Calculated properties

CoFeHf$_4$P$_2$ (No. 6) by r²SCAN => E$_f$ -0.8 eV atom⁻¹
InMgPdSc (No. 216) by r²SCAN => E$_f$ -0.6 eV atom⁻¹
Ti4ZnSbN2 (P-6m2) by r²SCAN => E$_f$ -1.1 eV atom⁻¹
NaCm(SeO$_4$)$_2$ (No. 2) by r²SCAN => E$_f$ -1.6 eV atom⁻¹